DFT results

Compound & Symmetry & Theory & Volume [Å³ per atom] \\
\hline
CoZr$_{32}$Te$_{31}$ & Cm & r2SCAN & 24.7 \\